Computed values

Task: estimate the SCAN+rVV10 result for a (110) slab of SrGaTaO5 [C2/c] (film thickness 10.4 Å) (remark: doubtful: it includes the strain energy of another functional's geometry).
Answer: γ_surf 1.07 J m⁻²

Task: estimate the r²SCAN result for the (100) surface of TiPSe [Immm] (10.0 Å film).
Answer: work function 4.92 eV

Q: What does GGA-PBEsol give for La2Ir2Al3 [C2/m]?
A: The volume per atom is 20.3 Å3/atom.

Q: What does HSE06 give for the (101) surface of HfTa4Nb5 [P4/mmm] (12.9 Å film) (remark: doubtful: it includes the strain energy of another functional's geometry)?
A: The γ_surf is 2.33 J m⁻².